DFT-r2SCAN run on Ti2ZnN MAX phase, (10-11) face, terminated by half a layer of N, with Zn beneath finished: out-of-plane displacement of outer nitrogen atoms (positive away from the slab centre) = -0.23 Å
DFT-r2SCAN run on Cu6SnWSe8 in F-43m, no. 216, (110) face, terminated by half a layer of Cu4Se4, with Cu2SnWSe4 beneath finished: out-of-plane displacement of outer copper atoms (positive away from the slab centre) = -0.48 Å
DFT-r2SCAN run on Pt5ZnP in P4/mmm, no. 123, (100) face, terminated by half a layer of Pt2Zn, with Pt3P beneath finished: out-of-plane displacement of outer platinum atoms (positive away from the slab centre) = -0.14 Å, out-of-plane displacement of outer zinc atoms (positive away from the slab centre) = -0.01 Å
DFT-r2SCAN run on KNaGdNbO5 in P4/nmm, no. 129, (101) face, terminated by half a layer of Na, with 2 O beneath finished: out-of-plane displacement of outer sodium atoms (positive away from the slab centre) = -0.17 Å
DFT-r2SCAN run on CuCr2O6 in P-1, no. 2, (01-1) face, O-terminated, with Cr beneath finished: out-of-plane displacement of outer oxygen atoms (positive away from the slab centre) = -0.07 Å
DFT-r2SCAN run on ScAlCO in R-3m, no. 166, (01-12) face, Al-terminated, with O beneath finished: out-of-plane displacement of outer aluminum atoms (positive away from the slab centre) = -0.35 Å
DFT-r2SCAN run on NdPdSn in Pnma, (100) surface, ending in Nd over PdSn finished: out-of-plane displacement of outer neodymium atoms (positive away from the slab centre) = -0.35 Å
DFT-r2SCAN run on BaAg2CuV2O8 in P-1, no. 2, (001) face, terminated by half a layer of Cu, with O, O, Ag, O, V, O and Ba beneath finished: out-of-plane displacement of outer copper atoms (positive away from the slab centre) = -0.71 Å
DFT-r2SCAN run on Y2Pd5Si2 in P4/mmm, no. 123, (101) face, terminated by half a layer of YPd, with Pd beneath finished: out-of-plane displacement of outer palladium atoms (positive away from the slab centre) = -0.25 Å, out-of-plane displacement of outer yttrium atoms (positive away from the slab centre) = -0.32 Å
DFT-r2SCAN run on Zr2Fe3Ge in P63/mmc, no. 194, (10-12) face, Zr-terminated, with 2 Fe, Zr and Fe beneath finished: out-of-plane displacement of outer zirconium atoms (positive away from the slab centre) = -0.26 Å
r2SCAN+U run on Y2CoCrO6 in P21/c, no. 14, (010) face, terminated by 2 O, with Y beneath finished: out-of-plane displacement of outer oxygen atoms (positive away from the slab centre) = -0.19 Å
DFT-r2SCAN run on Zr6C3N2 in C2/m, no. 12, (131) face, Zr6C3N2-terminated, with Zr6C3N2 beneath finished: out-of-plane displacement of outer zirconium atoms (positive away from the slab centre) = -0.08 Å, out-of-plane displacement of outer carbon atoms (positive away from the slab centre) = -0.01 Å, out-of-plane displacement of outer nitrogen atoms (positive away from the slab centre) = 0.02 Å
r2SCAN+U run on Ca2MnVO6 in P21/m, no. 11, (12-1) face, terminated by 2 O, with O beneath finished: out-of-plane displacement of outer oxygen atoms (positive away from the slab centre) = -0.24 Å
DFT-r2SCAN run on NiBi in Cmcm, (001) surface, ending in half a plane of NiBi over NiBi finished: out-of-plane displacement of outer nickel atoms (positive away from the slab centre) = -0.33 Å, out-of-plane displacement of outer bismuth atoms (positive away from the slab centre) = -0.06 Å
DFT-r2SCAN run on Zr2InN in R-3m, (10-14) surface, ending in Zr over InN finished: out-of-plane displacement of outer zirconium atoms (positive away from the slab centre) = -0.13 Å
DFT-r2SCAN run on ScGa2 in Cmmm, no. 65, (110) face, terminated by half a layer of Ga, with Ga and Sc beneath finished: out-of-plane displacement of outer gallium atoms (positive away from the slab centre) = 0.00 Å
DFT-r2SCAN run on La3Sn in Pm-3m, (111) surface, ending in La3Sn over La3Sn finished: out-of-plane displacement of outer tin atoms (positive away from the slab centre) = -0.10 Å, out-of-plane displacement of outer lanthanum atoms (positive away from the slab centre) = 0.01 Å
DFT-r2SCAN run on 4H-BaRhO3 in P63/mmc, (10-10) surface, ending in half a plane of Ba2O2 over 2 O finished: out-of-plane displacement of outer oxygen atoms (positive away from the slab centre) = -0.19 Å, out-of-plane displacement of outer barium atoms (positive away from the slab centre) = -0.26 Å
DFT-r2SCAN run on NbNiB in Cmcm, no. 63, (001) face, NbNiB-terminated, with NbNiB beneath finished: out-of-plane displacement of outer niobium atoms (positive away from the slab centre) = -0.04 Å, out-of-plane displacement of outer nickel atoms (positive away from the slab centre) = -0.16 Å, out-of-plane displacement of outer boron atoms (positive away from the slab centre) = -0.05 Å
DFT-r2SCAN run on ScPd2Pb in Fm-3m, no. 225, (100) face, terminated by half a layer of Pd, with ScPb beneath finished: out-of-plane displacement of outer palladium atoms (positive away from the slab centre) = -0.38 Å
DFT-r2SCAN run on Zr2VFe3 in R-3m, (01-12) surface, ending in half a plane of VFe over Zr finished: out-of-plane displacement of outer iron atoms (positive away from the slab centre) = -0.33 Å, out-of-plane displacement of outer vanadium atoms (positive away from the slab centre) = -0.07 Å
r2SCAN+rVV10 run on C6H2Cl3OTl in C2/c, (10-1) surface, ending in H over Cl finished: out-of-plane displacement of outer hydrogen atoms (positive away from the slab centre) = 0.02 Å
DFT-r2SCAN run on Nb5MoSn2 in P-4m2, no. 115, (001) face, terminated by half a layer of Nb, with Nb2Sn beneath finished: out-of-plane displacement of outer niobium atoms (positive away from the slab centre) = -0.27 Å
r2SCAN+rVV10 run on Al(OH)2I·2H2O in C2/c, no. 15, (100) face, terminated by half a layer of H, with H beneath finished: out-of-plane displacement of outer hydrogen atoms (positive away from the slab centre) = -0.07 Å
DFT-r2SCAN run on CoSbS in Pbca, no. 61, (001) face, Sb-terminated, with Co beneath finished: out-of-plane displacement of outer antimony atoms (positive away from the slab centre) = -0.09 Å
DFT-r2SCAN run on HfSiS in P4/nmm, no. 129, (001) face, S-terminated, with Hf beneath finished: out-of-plane displacement of outer sulfur atoms (positive away from the slab centre) = 0.08 Å
DFT-r2SCAN run on HfCrC in P-62m, no. 189, (10-10) face, Hf-terminated, with C beneath finished: out-of-plane displacement of outer hafnium atoms (positive away from the slab centre) = -0.04 Å
r2SCAN+rVV10 run on PbTe3 in P4/nmm, no. 129, (001) face, terminated by 2 Te, with Pb beneath finished: out-of-plane displacement of outer tellurium atoms (positive away from the slab centre) = -0.06 Å
DFT-r2SCAN run on Nb3Sb in Pm-3n, (110) surface, ending in half a plane of Sb over Nb finished: out-of-plane displacement of outer antimony atoms (positive away from the slab centre) = -0.04 Å
DFT-r2SCAN run on ThCr2Si2-type BaRu2As2, (101) face, terminated by half a layer of Ba, with Ru beneath finished: out-of-plane displacement of outer barium atoms (positive away from the slab centre) = -0.24 Å
DFT-r2SCAN run on MgMnGe in P4/nmm, no. 129, (100) face, MgMnGe-terminated, with MgMnGe beneath finished: out-of-plane displacement of outer magnesium atoms (positive away from the slab centre) = -0.28 Å, out-of-plane displacement of outer manganese atoms (positive away from the slab centre) = -0.02 Å, out-of-plane displacement of outer germanium atoms (positive away from the slab centre) = 0.03 Å
DFT-r2SCAN run on La2MgO4 in Cmce, no. 64, (001) face, terminated by half a layer of O, with O beneath finished: out-of-plane displacement of outer oxygen atoms (positive away from the slab centre) = -0.34 Å